Calculated properties

| Crystal | Space group | Functional | Result |
|---|---|---|---|
| AlMg | Cmcm | r2SCAN | ε<sub>2</sub> at 3 eV excluding the intraband (Drude) term 7.3; ε<sub>2</sub> at 5 eV excluding the intraband (Drude) term 1.4 |
| InZn<sub>3</sub>Zr<sub>2</sub> | Fmmm | r2SCAN | resistivity × MFP, worst axis 22.3 ×10⁻¹⁶ Ω m² |
| Mg14GaSb | Amm2 | r2SCAN | ε<sub>2</sub> at 3 eV excluding the intraband (Drude) term 4.4; ε<sub>2</sub> at 5 eV excluding the intraband (Drude) term 1.1 |
| TmPtIn | P-62m | r2SCAN | resistivity × MFP, worst axis 23.5 ×10⁻¹⁶ Ω m² |
| MgFeAlO4 | Imma | r2SCAN+U | Fe–O nearest-neighbor distance 1.88 Å; Al–O nearest-neighbor distance 1.90 Å; Mg–O nearest-neighbor distance 2.03 Å |
| Mo<sub>8</sub>Sr<sub>7</sub>BaO<sub>24</sub> | P2 | r2SCAN+U | conduction-band effective mass 1.50 m0 |
| CuNi<sub>4</sub>Fe<sub>5</sub> | P-1 | r2SCAN | V<sub>zz</sub>(Cu) 1.14 ×10²¹ V/m²; quadrupole asymmetry parameter for copper 0.20; magnitude of e²qQ/h at the Cu site 6.07 MHz; maximum copper nuclear quadrupole resonance (NQR) frequency 3.05 MHz |
| ScI<sub>4</sub> | P-1 | r2SCAN+rVV10 | V<sub>zz</sub>(Sc) -1.84 ×10²¹ V/m²; quadrupole asymmetry parameter for scandium 0.16; magnitude of e²qQ/h at the Sc site 9.81 MHz; maximum scandium nuclear quadrupole resonance (NQR) frequency 2.10 MHz |